Formula  Symmetry  Case  Functional  Result
SrMg2Bi2  P-3m1  with the lattice vectors of CaMg2Bi2  LDA  second-order elastic constant C33 79.16 GPa; second-order elastic constant C44 34.08 GPa; Poisson's ratio (Voigt–Reuss–Hill average) 0.264; v_L (polycrystal) 3.759 km s⁻¹; transverse sound velocity v_t of the polycrystalline aggregate 2.130 km s⁻¹; Debye temperature Θ_D from the average sound velocity 230.3 K
Fe2Ni  P-3m1  (0001)-plane biaxial strain: -2%  PBE  calculated band gap E_g 0.0 eV